Computed values

Crystal, Symmetry, Theory, Remark, Result
ScTiN, P3m1, PET-OMAD-S (machine-learned potential), -, shear modulus (Hill average) 77.45 GPa; Young's modulus (Hill average) 193.3 GPa; elastic constant C11 261.8 GPa; elastic constant C12 62.97 GPa; elastic constant C13 52.04 GPa; elastic constant C33 292.3 GPa
Ba₂PSbO₆, Fm3̄m, SevenNet-l3i5+D3(BJ) (machine-learned potential), -, shear modulus (Hill average) 56.24 GPa; Young's modulus (Hill average) 148.2 GPa; Poisson's ratio (Hill average) 0.318; longitudinal speed of sound in a polycrystal 5.664 km/s; transverse speed of sound in a polycrystal 2.925 km/s; elastic Debye temperature 412.3 K
MnAlIn, Imma, PET-OMat-S (machine-learned potential), not the ground state, shear modulus (Hill average) 55.85 GPa; Young's modulus (Hill average) 140.2 GPa; highest zone-centre vibration of the computed cell 318.1 cm⁻¹; energy of mixing from MnAl2 and MnIn2 in the P4/mmm structure 79.81 meV/atom; Poisson's ratio (Hill average) 0.255; longitudinal speed of sound in a polycrystal 5.369 km/s
RuCo₂Ni₂, R3̄m, MACE-MPA-0 (machine-learned potential), -, shear modulus (Hill average) 111.4 GPa; Young's modulus (Hill average) 285.9 GPa; elastic constant C11 404.8 GPa; elastic constant C12 166.2 GPa; elastic constant C13 111.8 GPa; elastic constant C33 391.4 GPa
Sc₅AlN₆, Pmmm, GGA-PBEsol, -, shear modulus (Hill average) 161.9 GPa; Young's modulus (Hill average) 389.0 GPa; Poisson's ratio (Hill average) 0.201; longitudinal speed of sound in a polycrystal 10.01 km/s; transverse speed of sound in a polycrystal 6.124 km/s; elastic Debye temperature 911.8 K
CaMoN₂, P6₃/mmc, SevenNet-0 (machine-learned potential), -, shear modulus (Hill average) 105.2 GPa; Young's modulus (Hill average) 288.3 GPa; elastic constant C11 424.0 GPa; elastic constant C12 283.0 GPa; elastic constant C13 319.2 GPa; elastic constant C33 817.3 GPa
Nb5Ni, Cmmm, MACE-MPA-0 (machine-learned potential), -, shear modulus (Hill average) 42.05 GPa; Young's modulus (Hill average) 117.2 GPa; Poisson's ratio (Hill average) 0.394; longitudinal speed of sound in a polycrystal 5.306 km/s; transverse speed of sound in a polycrystal 2.222 km/s; elastic Debye temperature 291.0 K
Ti₂Al₂CN, Imm2, MACE-MPA-0 (machine-learned potential), -, shear modulus (Hill average) 91.00 GPa; Young's modulus (Hill average) 231.0 GPa; Poisson's ratio (Hill average) 0.269; longitudinal speed of sound in a polycrystal 8.421 km/s; transverse speed of sound in a polycrystal 4.731 km/s; elastic Debye temperature 685.3 K